Calculated properties

The ligand transfer O* + TaF5 → O-TaF4* + F*, which hands F to a top Si atom (originally bonded to 4 O) on a-SiO₂, 1.4 free OH per square nanometre (1.45 nm² cell) was studied in transition-state theory on rev-vdW-DF2//r²SCAN+rVV10 (remark: not checked against measurements; a higher saddle may lie on the way; a lower path may exist; one patch of a glass that a learned potential made; the barrier may be largely the molecule's release from another site; the site is in a strained three-membered ring; the surface is metastable, as it has a lower form), where its log10 of the pseudo-first-order rate constant in s⁻¹ per free site, from the gas at 1 Torr and 150 °C equals -0.9, its log10 of the pseudo-first-order rate constant in s⁻¹ per free site, from the gas at 1 Torr and 250 °C equals -0.8, its log10 of the pseudo-first-order rate constant in s⁻¹ per free site, from the gas at 1 Torr and 350 °C equals -0.7, its common logarithm of the elementary-step rate constant in s⁻¹ at 150 °C, referenced to the adsorbed state equals -0.6, its common logarithm of the elementary-step rate constant in s⁻¹ at 250 °C, referenced to the adsorbed state equals 1.7 and its common logarithm of the elementary-step rate constant in s⁻¹ at 350 °C, referenced to the adsorbed state equals 3.3.

Within transition-state theory on rev-vdW-DF2//r²SCAN+rVV10, the reaction SiH3CH3(g) → SiH2CH3* + H* (dissociative adsorption) at two top atoms that face each other across a trough (bare Si and bare Si) on otherwise hydrogen-terminated Si(110) surface (1.25 nm² cell) (remark: r2SCAN+rVV10 missed its lab check on barriers) is found to have a lg(r/s⁻¹) per free surface site, gas → TS, 1 Torr, 400 °C of 4.0, a lg(r/s⁻¹) per free surface site, gas → TS, 1 Torr, 600 °C of 3.5, a lg(r/s⁻¹) per free surface site, gas → TS, 1 Torr, 800 °C of 3.2 and a lg(r/s⁻¹) per free surface site, gas → TS, 1 Torr, 1000 °C of 3.1.

The etch step (*Ge)2SiCl2 + Cl2(g) → (*Ge)SiCl3 + *GeCl (Cl2 breaking the Si-Ge back bond; once the site has reacted with 1 Cl2) on Cl/Si₀.₅Ge₀.₅(100)-(2×1) at a coverage of one Cl on each dimer atom (at the Si that starts bonded to Cl at 2.03, Cl at 2.09, Ge at 2.37 and Ge at 2.43 Å, whose 2.43 Å bond breaks, 1.22 nm² cell) was studied in transition-state theory on HSE06-D3(BJ)//r²SCAN+rVV10 (remark: r2SCAN+rVV10 missed its lab check on barriers; a lower path may exist; includes the strain of a crowded layer; one random arrangement of the alloy), where its common logarithm of the rate in s⁻¹ per empty site for crossing the barrier from the gas at 1 Torr and 25 °C equals -4.9, its common logarithm of the rate in s⁻¹ per empty site for crossing the barrier from the gas at 1 Torr and 250 °C equals -1.9, its common logarithm of the rate in s⁻¹ per empty site for crossing the barrier from the gas at 1 Torr and 600 °C equals -0.1, its decadic logarithm of the barrier-crossing rate constant in s⁻¹ from the adsorbed state at 25 °C equals 1.6 and its decadic logarithm of the barrier-crossing rate constant in s⁻¹ from the adsorbed state at 250 °C equals 6.0.

The reaction Ni(CO)4 → Ni(CO)3* + CO (neutral ligand's displacement) on β-Si₃N₄(0001) terminated with 6.0 NH₂ and 6.0 NH groups per nm² (1.50 nm² cell) was studied in transition-state theory on HSE06-D3(BJ)//r²SCAN+rVV10 (remark: not checked against measurements), where its lg(r/s⁻¹) per free surface site, gas → TS, 1 Torr, 100 °C equals -4.8, its lg(r/s⁻¹) per free surface site, gas → TS, 1 Torr, 200 °C equals -3.1, its lg(r/s⁻¹) per free surface site, gas → TS, 1 Torr, 300 °C equals -2.0, its lg(r/s⁻¹) per free surface site, gas → TS, 1 Torr, 400 °C equals -1.2, its log k (base 10, s⁻¹) referenced to the adsorbed state, T = 100 °C equals 1.1 and its log k (base 10, s⁻¹) referenced to the adsorbed state, T = 200 °C equals 3.9.

Within transition-state theory on HSE06-D3(BJ)//r²SCAN+rVV10, the reaction GeCl2(g) + Cl* → GeCl3* (insertion in a surface bond) at a surface Sn atom next to Ge on Cl-covered Ge(001)-2×1 (2.56 nm² cell) (remark: not checked against measurements) is found to have a lg(r/s⁻¹) per free surface site, gas → TS, 1 Torr, 300 °C of 1.5, a lg(r/s⁻¹) per free surface site, gas → TS, 1 Torr, 400 °C of 1.4, a lg(r/s⁻¹) per free surface site, gas → TS, 1 Torr, 500 °C of 1.4, a log k (base 10, s⁻¹) referenced to the adsorbed state, T = 300 °C of 9.6, a log k (base 10, s⁻¹) referenced to the adsorbed state, T = 400 °C of 10.0 and a log k (base 10, s⁻¹) referenced to the adsorbed state, T = 500 °C of 10.4.

Within transition-state theory on RPBE//r²SCAN+rVV10, the etch step (*Ge)(*GeF)2GeF + H2O(g) → (*Ge)(*GeF)GeF(OH) + *GeHF (H2O breaking the Ge-Ge chain bond) on slab of Ge(110) whose top-layer atoms are each capped with one F (1.36 nm² cell) (remark: r2SCAN+rVV10 missed its lab check on barriers) is found to have a common logarithm of the rate in s⁻¹ per empty site for crossing the barrier from the gas at 1 Torr and 25 °C of -28.9, a common logarithm of the rate in s⁻¹ per empty site for crossing the barrier from the gas at 1 Torr and 250 °C of -15.8 and a common logarithm of the rate in s⁻¹ per empty site for crossing the barrier from the gas at 1 Torr and 600 °C of -8.7.